First-principles data

With LAK + Boltzmann transport with a constant mean free path, we obtain for LuPt2B (space group P6_222) (r2SCAN structure) (remark: the same calculation in r2SCAN missed its lab check; the mean Hall coefficient's sign depends on the scattering that is assumed) an ordinary weak-field Hall coefficient at 295 K (negative if electron-like) (field along a) of 24.5 ×10⁻¹⁰ m³/C, an ordinary weak-field Hall coefficient at 295 K (negative if electron-like) (field along c) of 14.3 ×10⁻¹⁰ m³/C and an ordinary weak-field Hall coefficient at 295 K (negative if electron-like) (averaged over directions) of 21.1 ×10⁻¹⁰ m³/C.

With r²SCAN + Boltzmann transport with a constant mean free path, we obtain for SrSn4 (space group Cmcm) (r2SCAN structure, axes a < c < b) (remark: this method missed its lab check; the bands' parts of the mean Hall coefficient nearly cancel, so unequal scattering could change even its sign) an ordinary weak-field Hall coefficient at 295 K (negative if electron-like) (field along a) of 0.569 ×10⁻¹⁰ m³/C, an ordinary weak-field Hall coefficient at 295 K (negative if electron-like) (field along b) of 2.28 ×10⁻¹⁰ m³/C, an ordinary weak-field Hall coefficient at 295 K (negative if electron-like) (field along c) of -0.236 ×10⁻¹⁰ m³/C and an ordinary weak-field Hall coefficient at 295 K (negative if electron-like) (averaged over directions) of 0.870 ×10⁻¹⁰ m³/C.

With PBEsol + Boltzmann transport with a constant relaxation time, we obtain for tetragonal Zr2Cu (r2SCAN structure) (remark: the same calculation in r2SCAN missed its lab check on Hall coefficients for a constant mean free path; the lattice has imaginary phonons at 295 K in one or more functionals; the mean Hall coefficient's sign depends on the scattering that is assumed) an ordinary weak-field Hall coefficient at 295 K (negative if electron-like) (field along a) of 0.259 ×10⁻¹⁰ m³/C, an ordinary weak-field Hall coefficient at 295 K (negative if electron-like) (field along c) of -1.63 ×10⁻¹⁰ m³/C and an ordinary weak-field Hall coefficient at 295 K (negative if electron-like) (averaged over directions) of -0.370 ×10⁻¹⁰ m³/C.

With r²SCAN+SOC + Boltzmann transport with a constant mean free path, we obtain for CaAu5 (space group F-43m) (r2SCAN structure) (remark: the same calculation in r2SCAN missed its lab check) an ordinary weak-field Hall coefficient at 295 K (negative if electron-like) of -1.89 ×10⁻¹⁰ m³/C.

Calculations on 1212-type TlSr2CaCu2O7 (r2SCAN structure) with r²SCAN+SOC + Boltzmann transport with a constant relaxation time (remark: the same calculation in r2SCAN missed its lab check on Hall coefficients for a constant mean free path; a component's sign depends on the scattering that is assumed; so anisotropic that a polycrystal's value can lie far from the mean) yield an ordinary weak-field Hall coefficient at 295 K (negative if electron-like) (field along a) of -19.5 ×10⁻¹⁰ m³/C, an ordinary weak-field Hall coefficient at 295 K (negative if electron-like) (field along c) of 2.93 ×10⁻¹⁰ m³/C and an ordinary weak-field Hall coefficient at 295 K (negative if electron-like) (averaged over directions) of -12.0 ×10⁻¹⁰ m³/C.

With r²SCAN + Boltzmann transport with electron-phonon scattering, we obtain for ScRu3C (space group Pm-3m) (remark: this method missed its lab check on Hall coefficients for a constant mean free path) an ordinary weak-field Hall coefficient at 295 K (negative if electron-like) of 4.22 ×10⁻¹⁰ m³/C and a phonon-limited Hall mobility at 295 K of 33 cm²/(V s).

With HSE06 + Boltzmann transport with a constant mean free path, we obtain for Zr9Pt11 (space group I4/m) (r2SCAN structure) (remark: the same calculation in r2SCAN missed its lab check; the mean Hall coefficient's sign depends on the scattering that is assumed) an ordinary weak-field Hall coefficient at 295 K (negative if electron-like) (field along a) of 0.654 ×10⁻¹⁰ m³/C, an ordinary weak-field Hall coefficient at 295 K (negative if electron-like) (field along c) of 7.65 ×10⁻¹⁰ m³/C and an ordinary weak-field Hall coefficient at 295 K (negative if electron-like) (averaged over directions) of 2.98 ×10⁻¹⁰ m³/C.

With r²SCAN + Boltzmann transport with a constant mean free path, we obtain for CaPdCd2 (space group Pnma) (r2SCAN structure, axes c < a < b) (remark: this method missed its lab check; the mean Hall coefficient's sign depends on the scattering that is assumed; the bands' parts of the mean Hall coefficient nearly cancel, so unequal scattering could change even its sign) an ordinary weak-field Hall coefficient at 295 K (negative if electron-like) (field along a) of -0.304 ×10⁻¹⁰ m³/C, an ordinary weak-field Hall coefficient at 295 K (negative if electron-like) (field along b) of -0.503 ×10⁻¹⁰ m³/C, an ordinary weak-field Hall coefficient at 295 K (negative if electron-like) (field along c) of 4.06 ×10⁻¹⁰ m³/C and an ordinary weak-field Hall coefficient at 295 K (negative if electron-like) (averaged over directions) of 1.08 ×10⁻¹⁰ m³/C.

Calculations on TiAs (titanium monoarsenide) (space group P6_3/mmc) (r2SCAN structure) with PBEsol + Boltzmann transport with a constant mean free path (remark: the same calculation in r2SCAN missed its lab check) yield an ordinary weak-field Hall coefficient at 295 K (negative if electron-like) (field along a) of -1.24 ×10⁻¹⁰ m³/C, an ordinary weak-field Hall coefficient at 295 K (negative if electron-like) (field along c) of -4.57 ×10⁻¹⁰ m³/C and an ordinary weak-field Hall coefficient at 295 K (negative if electron-like) (averaged over directions) of -2.35 ×10⁻¹⁰ m³/C.

With PBEsol + Boltzmann transport with electron-phonon scattering, we obtain for NiB (nickel monoboride) (space group Cmcm) (axes a < c < b) (remark: the same calculation in r2SCAN missed its lab check on Hall coefficients for a constant mean free path) an ordinary weak-field Hall coefficient at 295 K (negative if electron-like) (field along a) of 1.14 ×10⁻¹⁰ m³/C, an ordinary weak-field Hall coefficient at 295 K (negative if electron-like) (field along b) of 3.75 ×10⁻¹⁰ m³/C, an ordinary weak-field Hall coefficient at 295 K (negative if electron-like) (field along c) of 1.62 ×10⁻¹⁰ m³/C, an ordinary weak-field Hall coefficient at 295 K (negative if electron-like) (averaged over directions) of 2.17 ×10⁻¹⁰ m³/C and a phonon-limited Hall mobility at 295 K (from the means over directions) of 22 cm²/(V s).

Calculations on delta-TaN (space group Fm-3m) (r2SCAN structure) with PBEsol + Boltzmann transport with a constant relaxation time (remark: the same calculation in r2SCAN missed its lab check on Hall coefficients for a constant mean free path; the lattice has imaginary phonons at 295 K in one or more functionals) yield an ordinary weak-field Hall coefficient at 295 K (negative if electron-like) of -0.557 ×10⁻¹⁰ m³/C.

With PBEsol + Boltzmann transport with a constant mean free path, we obtain for Ti4P3 (space group I-43d) (r2SCAN structure) (remark: the same calculation in r2SCAN missed its lab check) an ordinary weak-field Hall coefficient at 295 K (negative if electron-like) of -3.40 ×10⁻¹⁰ m³/C.